Simulation summary

ωB97M-V//ωB97X-D3(BJ) predicts that the reaction HfF<sub>2</sub>(NH<sub>2</sub>)(g) → HfF(NH<sub>2</sub>)(g) + F(g) (remark: not checked against measurements; the spin-orbit correction may lower a closed shell slightly too much) has a bond strength (BDE, 0 K) of 6.64 eV.

PBE0-D3(BJ)//ωB97X-D3(BJ) predicts that the removal of one bromine atom from an isolated RuCl2Br2 molecule to leave RuCl2Br (remark: not checked against measurements) has a bond strength (BDE, 0 K) of 1.97 eV.

PBE0-D3(BJ)//ωB97X-D3(BJ) predicts that the reaction SiF<sub>2</sub>ClI(g) → SiF<sub>2</sub>I(g) + Cl(g) (remark: not checked against measurements) has a bond strength (BDE, 0 K) of 4.66 eV.

PBE0-D3(BJ)//ωB97X-D3(BJ) predicts that the gas-phase dissociation In(NMe2)3 → In(NMe2)2 + NMe2 (remark: not checked against measurements) has a bond strength (BDE, 0 K) of 2.13 eV.

B2GP-PLYP-D3(BJ)//ωB97X-D3(BJ) predicts that the unimolecular gas-phase decomposition of GeF(NH<sub>2</sub>)<sub>3</sub> to GeF(NH<sub>2</sub>)<sub>2</sub> + NH<sub>2</sub> (remark: not checked against measurements) has a bond strength (BDE, 0 K) of 3.79 eV.

PBE0-D3(BJ)//ωB97X-D3(BJ) predicts that the gas-phase dissociation Rh(OAc)3 → Rh(OAc)2 + OAc (remark: not checked against measurements) has a bond strength (BDE, 0 K) of 2.85 eV.

B2GP-PLYP-D3(BJ)//ωB97X-D3(BJ) predicts that the gas-phase dissociation BiH2 → BiH + H (remark: not checked against measurements) has a bond strength (BDE, 0 K) of 2.05 eV.

PBE0-D3(BJ)//ωB97X-D3(BJ) gives the gas-phase dissociation SiMe2Br2 → SiMeBr2 + CH3 (remark: not checked against measurements) a bond strength (BDE, 0 K) of 3.75 eV.

ωB97M-V//ωB97X-D3(BJ) gives the gas-phase dissociation Si(iBu)Cl3 → Si(iBu)Cl2 + Cl (remark: not checked against measurements) a bond strength (BDE, 0 K) of 4.86 eV.

ωB97M-V//ωB97X-D3(BJ) predicts that the gas-phase dissociation ZrCl3(OtBu) → ZrCl2(OtBu) + Cl (remark: not checked against measurements) has a bond strength (BDE, 0 K) of 5.00 eV.

PBE0-D3(BJ)//ωB97X-D3(BJ) gives the gas-phase dissociation In(tBu)3 → In(tBu)2 + tBu (remark: not checked against measurements) a bond strength (BDE, 0 K) of 1.89 eV.

r2SCAN-D4//ωB97X-D3(BJ) gives the reaction NiCl(OH)(g) → Ni(OH)(g) + Cl(g) (remark: not checked against measurements) a bond strength (BDE, 0 K) of 4.47 eV.

PBE0-D3(BJ)//ωB97X-D3(BJ) predicts that the gas-phase dissociation Hf(NMe2)2(OEt) → Hf(NMe2)2 + OEt (remark: not checked against measurements; a structure keeps a stray imaginary mode) has a bond strength (BDE, 0 K) of 4.88 eV.

CCSD(T)//ωB97X-D3(BJ) gives the gas-phase dissociation WSF4 → WSF3 + F (remark: not checked against measurements) a bond strength (BDE, 0 K) of 5.40 eV.

ωB97M-V//ωB97X-D3(BJ) predicts that the gas-phase dissociation InHMe → InH + CH3 (remark: not checked against measurements) has a bond strength (BDE, 0 K) of 1.15 eV.

PBE0-D3(BJ)//ωB97X-D3(BJ) gives the unimolecular gas-phase decomposition of W(CO)<sub>5</sub>(N<sub>2</sub>) to W(CO)<sub>5</sub> + N<sub>2</sub> (remark: not checked against measurements) a bond strength (BDE, 0 K) of 1.07 eV.

ωB97M-V//ωB97X-D3(BJ) predicts that the gas-phase dissociation BCl2(NHtBu) → BCl2 + NHtBu (remark: not checked against measurements) has a bond strength (BDE, 0 K) of 5.65 eV.

PBE0-D3(BJ)//ωB97X-D3(BJ) gives the gas-phase dissociation EtSH → CH3CH2S + H (parent molecule: ethanethiol) (remark: not checked against measurements) a bond strength (BDE, 0 K) of 3.55 eV.

ωB97M-V//ωB97X-D3(BJ) predicts that the unimolecular gas-phase decomposition of RhF(CO)<sub>2</sub> to RhF(CO) + CO (remark: not checked against measurements; a ground state's spin is unsure) has a bond strength (BDE, 0 K) of 1.64 eV.

ωB97M-V//ωB97X-D3(BJ) gives the reaction SnCl(OH)(g) → Sn(OH)(g) + Cl(g) (remark: not checked against measurements) a bond strength (BDE, 0 K) of 4.15 eV.

ωB97M-V//ωB97X-D3(BJ) predicts that the gas-phase dissociation SnMe3(Me-amd) → SnMe2(Me-amd) + CH3 (Me-amd: N,N'-dimethylacetamidinato) (remark: not checked against measurements) has a bond strength (BDE, 0 K) of 2.92 eV.

ωB97M-V//ωB97X-D3(BJ) predicts that the gas-phase dissociation HfCp(NMe2)2 → Hf(NMe2)2 + Cp (remark: not checked against measurements) has a bond strength (BDE, 0 K) of 4.17 eV.

PBE0-D3(BJ)//ωB97X-D3(BJ) predicts that the gas-phase dissociation Co(EtCp)2 → Co(EtCp) + EtCp (remark: not checked against measurements) has a bond strength (BDE, 0 K) of 3.61 eV.

r2SCAN-D4//ωB97X-D3(BJ) gives the gas-phase dissociation Hacnac → CH3NHC(CH3)CHCO + CH3 (parent molecule: 4-methylamino-3-penten-2-one) (remark: not checked against measurements) a bond strength (BDE, 0 K) of 3.39 eV.